{"compound": "orthorhombic BaSi (barium silicide)", "space_group": "Cmcm, no. 63", "system": "conduction electrons", "method": "r2SCAN+SOC", "remark": "The undoped crystal's own electrons and holes change the coefficient by 10 μV/K or more up to 10²¹ per cm³ at 300 K, up to 10²¹ at 600 K and up to 10²¹ at 900 K, and the second set's often at heavier doping and lower temperature too. Those values hang on the overlap, and on giving electrons and holes the same relaxation time. r2SCAN can close a real gap. HSE06 gives these bands no gap", "Seebeck coefficient at 300 K and a carrier concentration of 1e+18 cm⁻³ [μV K⁻¹]": -3, "Seebeck coefficient at 300 K and a carrier concentration of 1e+19 cm⁻³ [μV K⁻¹]": -4, "Seebeck coefficient at 300 K and a carrier concentration of 1e+20 cm⁻³ [μV K⁻¹]": -5, "Seebeck coefficient at 300 K and a carrier concentration of 1e+21 cm⁻³ [μV K⁻¹]": -11}